Computed values

Q: What does r2SCAN+rVV10 give for α-Al(110)/orthorhombic antiperovskite Ca3AsN(100) (remark: this method failed a lab check: work of separation)?
A: The interfacial work of separation is 1.62 J/m2.

Task: estimate the r2SCAN+rVV10 result for trigonal silicon nitride (10-10)/hexagonal gallium nitride (11-20).
Answer: interfacial work of separation 2.42 J/m2, shortest interatomic distance across the interface 1.83 Å and interface dipole (ID) 2.17 eV